First-principles data

crystal, space group, functional, absorption cross section per unit volume of a small sphere in water from 400 to 700 nm [μm²/μm³], absorption cross section per unit volume of a small sphere in water from 700 to 1350 nm [μm²/μm³]
Co3CuAl4, #123, DFT-r2SCAN, 19, 6.1
BaPd2Zn, Pmmn, DFT-r2SCAN, 24, 6.3
CaLaNiPd, #38, DFT-r2SCAN, 18, 6.3
MoIrP, #62, DFT-r2SCAN, 9.1, 2.1
FeNiAl2, #123, DFT-r2SCAN, 20, 4.7
Hf2PdAu6, #12, DFT-r2SCAN, 14, 5.4
Ca3Mg4Pd4, #71, DFT-r2SCAN, 31, 3.9
LaMg2Ru, #63, DFT-r2SCAN, 22, 5.8
Ca2MgNi2, C2/c, DFT-r2SCAN, 22, 5.6
Sr2Zn2SnSi, #187, DFT-r2SCAN, 16, 3.0
La2Cu3AuGe4, P-4m2, DFT-r2SCAN, 15, 7.2
BaNi2Si, #59, DFT-r2SCAN, 22, 5.0